DFT results

a-SiO$_2$ (4.1 OH/nm²), C atom (in C4H10OSi; bonded to 3 H and O) of the adsorbed product of the step O-H* + O-Si(nPr)(OMe)2* → (O)2Si(nPr)(OMe)* + MeOH (earlier: Si(nPr)(OMe)3 binds at O-H and loses OMe as MeOH), coverage 0.69 per nm² by PBEsol ΔSCF on r²SCAN+rVV10 geometries (remark: its lab check passed, but had no case like this; one small patch, and a learned potential made the glass; the surface is metastable, as it has a lower form; the product may have lower forms) -> C 1s BE (vs. E$_{vac}$ of the adsorbate-free surface, one-point calibration to experiment) 292.38 eV
Ru(0001) with a quarter monolayer of atomic oxygen adsorbed at hcp hollows in a (2×2) arrangement, C atom (bonded to 3 H and C; one of 2 alike) of intact adsorbed acetone, coverage 0.99 per nm² by r²SCAN ΔSCF on r²SCAN+rVV10 geometries -> C 1s core-electron binding energy (CEBE) from E$_F$ on a scale anchored to one measured line 284.99 eV